UB [No. 12]
functional: PBE
formation energy: -0.4 eV per atom

Sc3NiPt2Sn3 [No. 189]
functional: r2SCAN
formation energy: -1.0 eV per atom

TaNbC [No. 156]
functional: rev-vdW-DF2
formation energy: -0.6 eV per atom

Ag2MnO2 [No. 166]
functional: r2SCAN
formation energy: -1.2 eV per atom

Sr2CdPb [No. 225]
functional: r2SCAN
formation energy: -0.6 eV per atom

W2Os5B4 [No. 166]
functional: PBE
formation energy: -0.1 eV per atom

Ta2Co5BeB2 [No. 127]
functional: PBE
formation energy: -0.4 eV per atom

FeThI5Br [No. 1]
functional: r2SCAN+U
formation energy: -1.1 eV per atom